Formula  Symmetry  System  Functional  Remark  Formation energy [eV]
Sc4GeO8  #12  neutral O vacancy (next to 2 Ge and 1 Sc), 26 atoms per supercell, pure elements as reference  DFT-LDA  doubtful: it includes the strain energy of another functional's geometry  4.88
HfZrSn2S8  P2/m  neutral Cu interstitial, 24-atom cell, from the pure elements  MS2  doubtful: it includes the strain energy of another functional's geometry  -0.15
La2Pd5Ge2  P4/mmm  neutral Pd-on-La antisite (12-fold site), 36-atom cell, from the pure elements  rev-vdW-DF2  doubtful: it includes the strain energy of another functional's geometry  2.65
CuAuY2Si2  #187  neutral Au vacancy, 24 atoms per supercell, pure elements as reference  DFT-LDA  doubtful: it includes the strain energy of another functional's geometry  2.30